DFT results

1. CdCo3Ge2 [P6/mmm]: PBEsol formation energy -0.1 eV per atom
2. Al3InP3As [#25], biaxially strained by -0.75% in the (001) plane: PBEsol cell volume per atom 22 A^3/atom
3. wurtzite CdSe [#186], biaxially strained by -1% in the (10-10) plane: PBEsol+D3(BJ) elastic strain energy 1.159 meV per atom, average in-plane stress (tensile positive) -0.655 GPa
4. Al3BN2P2 [P-4m2]: LDA formation energy -0.9 eV per atom
5. Pt3Ba [#166]: HSE06 cell volume per atom 25 A^3/atom
6. ZnAl2Se4 [I-42m], +2% biaxial strain in the (110) plane: HISS wavenumber of the lowest-lying optical phonon at the Brillouin zone centre (negative if imaginary) 94.46 1/cm
7. Cd3HgS3Te [Cm]: PET-MAD-S 1.6 (machine-learned potential) Hill shear modulus 14.16 GPa, Young's modulus (Voigt–Reuss–Hill average) 38.86 GPa, highest phonon frequency at q = 0 for the cell used in the calculation 278.2 1/cm, Poisson's ratio (Hill) 0.372, vL (polycrystal) 3.494 km s⁻¹, polycrystalline transverse sound velocity 1.576 km s⁻¹
8. ordered FeSi0.5Ge0.5 [#123]: PBEsol a-axis length 3.956 Å, c lattice constant 2.798 Å, mass per unit volume 8.053 g cm⁻³, mean nearest-neighbour distance 2.423 Å
9. AlGa2B2N5 [#160]: LAK calculated bandgap energy 3.6 eV
10. Pt2TaMg [#123]: PBEsol Drude plasma frequency for light polarized along c 6.095 eV, direction-averaged ρλ 11.69 10⁻¹⁶ Ω m², in-plane ρ0 × λ (⊥ c) 12.07 10⁻¹⁶ Ω m², out-of-plane (c-axis) ρλ product 11.00 10⁻¹⁶ Ω m², Poisson's ratio (Hill) 0.272, vL (polycrystal) 4.386 km s⁻¹
11. GeHfO4 [#65]: HSE06 calculated lowest direct bandgap 3.392 eV
12. Hf3C2 [#164], with the lattice vectors of Sc3C2: r2SCAN (remark: without LO-TO splitting) highest Γ-point phonon frequency 538 1/cm